Simulation summary

1. HfTiHSe (P4/nmm): r2SCAN+rVV10 density 8.27 g/cm³, cohesive energy 5.01 eV/atom, states at Fermi level 0.206 per eV per atom
2. (0001)-oriented Co₁₀Ni₃Si₃₀ surface (R-3m): the study of adsorption in HSE06 (starting from r2SCAN's structures) adsorption energy of H by HSE06 -0.38 eV, adsorption energy of S by HSE06 0.01 eV, adsorption energy of H less that of S by HSE06 -0.40 eV
3. LiGdHg₇Cd₇Te₈Se₈ (Pm): r2SCAN+rVV10 volume 31 Å³ per atom
4. MgRh₃Ge₂ (Pnma): r2SCAN meta-GGA formation energy -0.6 eV per atom
5. ZrCuP₂ (P4/nmm): r2SCAN meta-GGA formation energy -0.9 eV per atom
6. Ba₆Cd₂As₂S₅ (R-3m): DD-r2SCANH with spin-orbit coupling calculated band gap 1.7 eV
7. Zr₅TlC₄Sb (R3m): r2SCAN meta-GGA volume 16 Å³ per atom
8. (100)-oriented BiCuBr₄ surface (P4₁22): r2SCAN meta-GGA surface energy 0.2 J/m²